| crystal | space group | method | volume [Å³/atom] |
|---|---|---|---|
| BaSnSr | Pnma, No. 62 | DFT-r2SCAN | 41.5 |
| Hf13S24 | P-1 | DFT-r2SCAN | 22.3 |
| LaAu2Al3 | C2/m | DFT-r2SCAN | 20.0 |
| BaCaMoO₆Sr | F-43m, No. 216 | DFT-r2SCAN | 14.4 |